crystal, space group, system, method, remark, result, measured
Al2SSe2, I41md, -, r²SCAN, -, density 2.961 g/cm³; mean distance to the nearest neighbour 2.290 Å; lattice constant a 6.983 Å; lattice constant c 11.22 Å; mean distance from the Al site to its 4 nearest neighbours 2.378 Å, -
Ag1 La1 Li2 P2, P-3m1, -, PBEsol, -, bulk modulus 70 GPa, -
manganese diselenide, P63/mmc, -, PBEsol, not the ground state; doubtful: it includes the strain energy of another functional's geometry, formation energy -0.4 eV per atom, MnSe2 (Pa-3): formation enthalpy -180.5 kJ/mol (298 K)
Ba1 Cu2 N1 Si2, I4/mmm, -, vdW-DF3-opt2, -, calculated band gap 0.0 eV, -
Ba1 Hf3 O9 Sr2, P4/mmm, -, HSE06, -, volume 14 Å³ per atom, -
Cd2 Ga2 O5, R3m, using the Cd2In2O5 cell parameters, r²SCAN, -, mean distance to the nearest neighbour 2.126 Å; mean distance from the Ga site to its first shell of neighbours 2.143 Å, -
Ir1 Ni1 W2, P4/mmm, -, HSE06, -, density of states within about 0.2 eV of the Fermi level 0.484 states/eV per atom; mean Fermi velocity 6.614 10⁵ m/s, -
Al1 Lu1, Pm-3m, -, LDA, without LO-TO splitting, highest zone-center phonon frequency 246 cm⁻¹, -